{"formula": "bare Au(111) slab", "case": "Al atom (in C2H6Al; bonded to 2 C, and to 2 Au of the surface) of the adsorbed product of the step AlMe3 → AlMe2* + Me*, coverage 0.86 per nm²", "xc": "r2SCAN+rVV10", "remark": "the real surface's full reconstruction is left out; the product may have lower forms", "bond length Al-C [Å]": 1.96, "shortest bond length Al-Au (to the surface) [Å]": 2.58, "longest bond length Al-Au (to the surface) [Å]": 2.60, "height above the adsorbate-free surface's top heavy atom [Å]": 2.2}